chalcopyrite ZnGeSb$_{2}$
functional: r²SCAN+rVV10
elongation of the crystal's equilibrium form: 1
flatness of the equilibrium crystal shape: 1.029
fraction of the Wulff shape covered by the predominant {hkl} family: 21 %
mean specific surface energy of the Wulff polyhedron: 0.72 J/m2
E$_{form}$ (5 nm NP): 0.127 eV per atom
Wulff crystal sphericity: 0.98